Q: What does r2SCAN+rVV10 give for tricarbonyl(trimethylenemethane)ruthenium adsorbed on a full inhibitor layer of acetic acid (bound by AcOH + OH* → C2H3O2* + H2O; 5.4 per nm²), less one molecule per cell, on a-Al2O3 with a surface OH coverage of 7.2 per nm² (lateral cell area: 1.11 nm²) (remark: one patch of a glass that a learned potential made; the reference layer relaxed to a lower form; the slab has a lower form)?
A: The closest H···O contact, H of the molecule to O of an inhibitor is 2.41 Å, the height of the precursor's Ru relative to the undisturbed layer's topmost non-H atom is 0.6 Å and the total Bader charge of the adsorbed molecule is 0.01 e.

Task: estimate the ωB97M-V//ωB97X-D3(BJ) result for gaseous FeOBr2 (name: dibromooxoiron) (remark: spin-contaminated).
Answer: contribution of oxygen 2p atomic orbitals to the molecular orbital that loses an electron on vertical ionization 73 %, contribution of bromine 4p atomic orbitals to the molecular orbital that loses an electron on vertical ionization 15 %, contribution of iron 3d atomic orbitals to the molecular orbital that loses an electron on vertical ionization 12 % and r.m.s. radius of the orbital that loses an electron on vertical ionisation 1.5 Å

Task: estimate the r2SCAN+rVV10 result for one Cr atom on free-standing pristine monolayer 1H-MoSe2 (where it lands).
Answer: net atomic charge of Cr from Bader analysis 0.59 e, Hirshfeld atomic spin moment, Cr 4.77 μ_B, total magnetic moment 6 μ_B and shortest Cr-Se distance 2.56 Å

Task: estimate the ωB97M-V without VV10//ωB97X-D3(BJ) result for gaseous GeH3 (name: germyl radical).
Answer: permanent electric dipole moment 0.09 D

Q: What does optB88-vdW//r2SCAN+rVV10 give for the reaction AcOH → OAc* + H* (by O-H scission, opening one of the surface's Si-N bonds; AcOH = acetic acid) on β-Si3N4(0001) with 6.0 OH and 6.0 NH per nm² (1.50 nm² cell) (remark: r2SCAN+rVV10 missed its lab check on barriers; a higher saddle may lie on the way; a lower path may exist; the slab has a lower form)?
A: The E_TS − E_IS, with the adsorbed state as initial state (IS) is 1.74 eV and the TS energy relative to separated reactants is 0.91 eV.

Task: estimate the HSE06+rVV10 on r2SCAN+rVV10 geometries result for free-standing defect-free h-BN monolayer with one Au adatom, at 6% biaxial tensile strain (remark: not checked against measurements).
Answer: energy barrier for passing through the monolayer from the landing site 5.65 eV

Q: What does r2SCAN+rVV10 give for the reaction OH* + MeSH → SMe* + H2O (MeSH = methanethiol) on amorphous SiO2 with 4.1 OH per nm² (1.45 nm² cell) (remark: this method missed its lab check on barriers; one patch of a glass that a learned potential made; the adsorbed and transition states count from slightly different forms of the surface; the reference surface relaxed to a lower form; the slab has a lower form)?
A: The E_TS − E_IS, with the adsorbed state as initial state (IS) is 1.75 eV.

Q: What does rev-vdW-DF2//r2SCAN+rVV10 give for the reaction CH3* + H* → CH4(g) (recombinative desorption) at two neighbouring atoms of a step's edge (Ge-CH3 and Ge-H) on otherwise hydrogen-covered silicon (001)-(2×1) surface with SB steps in the nonrebonded configuration (4.73 nm² slab cell) (remark: r2SCAN+rVV10 missed its lab check on barriers; a spin crossing wasn't calculated; a state with two lone dangling bonds may have a lower, spin-polarized form)?
A: The activation energy barrier (E_a) is 2.26 eV.

Task: estimate the RPBE ΔSCF on r2SCAN+rVV10 geometries result for a surface Co atom (bonded to 9 Co, and to Ga of the adsorbate; level with the adsorbate-free surface's top heavy atom; one of 3 alike) beside reacted GaEt3 (split into C4H10Ga (on Co) and C2H5 (on Co)) on bare Co(0001) surface (coverage 1.19 × 10¹⁴ cm⁻²) (remark: its lab check passed, but had no case like this; other products may be lower; about the mean of a spin-split line).
Answer: Co 2p3/2 binding energy shift relative to the substrate peak -0.14 eV

Q: What does GGA-PBEsol give for randomly distributed substitutional Al on Nb sites in Al3Nb (niobium trialuminide) in No. 139 (DO22 structure, 12.0 defects/100 lattice sites = 48% of Nb positions) (remark: a cell changed shape, which a film might not allow)?
A: The mass per unit volume is 3.68 g cm⁻³ and the volume dilatation referred to a perfect lattice of as many sites (uncertain by no less than 0.5 percentage points) is 2.3 %.

Q: What does r2SCAN+rVV10 give for one H2O molecule in a-SiCN:H (39 at.% H, Si36N22C28H54) (passing through a ring of 13 Si, 10 C and 3 N at one cell's bottleneck, centered 1.92 Å from the nearest atom of the glass before gas insertion, closest approach H to H 1.95 Å) (remark: the glass is a bond-switching model; for the intact gas, which may also react with the glass)?
A: The hop length is 5.2 Å, the maximum host-atom displacement between the endpoints of the migration step is 0.7 Å, the barrier height of that single hop above the higher of its two minima, at coarser numerical settings is 0.54 eV and the ΔE‡ for that one hop from the deeper to the shallower site (coarser settings) is 0.66 eV.

Q: What does r2SCAN+rVV10 give for SiH2 adsorbed on bare W(110) (coverage 0.88 per nm², intact) (remark: at best metastable, as a reacted form is lower in r2SCAN+rVV10)?
A: The adsorption-induced deformation energy of the surface is 0.14 eV, the adsorbate deformation energy is 0.26 eV, the interaction energy of the deformed adsorbate and surface is -5.49 eV, the nonlocal correlation contribution to the adsorption energy (dispersion) is -0.24 eV, the adsorption-induced change in zero-point energy is 0.11 eV and the highest-frequency harmonic mode of the adsorbate is 2192 cm-1.

Task: estimate the rev-vdW-DF2//r2SCAN+rVV10 result for GaMe3 adsorbed on a free monolayer of h-BN (molecularly adsorbed at 0.74 per nm²) (remark: not checked against measurements).
Answer: adsorption energy (negative if bound) -0.47 eV

Q: What does HSE give for an adatom of O on free-standing monolayer GeS (puckered) (remark: the carrier is lower when delocalised; the same atoms are lower as another defect; one charge is never the lowest in HSE06 (negative U); an unsure charge correction; such values missed their lab check)?
A: The (2+/+) CTL above the VBM is -0.06 eV, the (2+/+) CTL below the CBM is 2.52 eV and the (+2/+1) charge transition level relative to the vacuum level is -5.65 eV.

Task: estimate the rev-vdW-DF2 result for RhO(CH2CHCH2) adsorbed on the Rh(111) surface (remark: this method missed its lab check).
Answer: formation energy ΔE_f with respect to solid rhodium and gaseous CH4, H2O and H2 3.34 eV

Q: What does r2SCAN-D4//ωB97X-D3(BJ) give for gaseous GaCl(NMe3) (name: chloro(trimethylamine)gallium) (remark: not checked against measurements; more diffuse functions might bind the anion more; the ion is at best metastable; a dipole-bound anion wouldn't show in this basis)?
A: The EA (adiabatic) is 0.05 eV.